| crystal | case | functional | remark | result |
|---|---|---|---|---|
| alpha-quartz O₂Si | Sn-Cu pair (Sn_Si–Cuᵢ), charge +1, atom: O with 1 Si at 1.65 Å, 1 Cu at 1.89 Å and 1 Sn at 1.99 Å, 1.9 Å from the defect | HSE06 ΔSCF on r2SCAN geometries | such values missed their lab check | O 1s core-level binding energy shift from the defect-free crystal 1.15 eV |
| amorphous ternary oxide containing indium and zinc in a mole ratio of 2 to 1 | O atom (of those within 4 Å) whose 1s level changes most at interstitial H (charge -1) | r2SCAN ΔSCF | not checked against measurements; a learned potential made the glass; without the cell's charged background, about 0.2 eV higher per unit of positive charge; some sites aren't minima in HSE06; most sites probably have a lower form | O 1s XPS binding-energy shift from the element's mean in the defect-free film (8-site average) -0.21 eV; O 1s binding energy minus its mean over O atoms in the defect-free film, lowest of 8 sites -0.56 eV; O 1s chemical shift with respect to the average O 1s binding energy in the defect-free film, highest of 8 sites 0.09 eV |